First-principles data

Formula, Space group, Case, Method, Intrinsic (undoped) thermoelectric power at 300 K [μV K⁻¹]
Li2LaScCd2Sb4, No. 164, "temperature: 300, bands: hse06", "Boltzmann transport at a constant relaxation time (r²SCAN's bands fitted to HSE06's, with spin-orbit coupling)", 9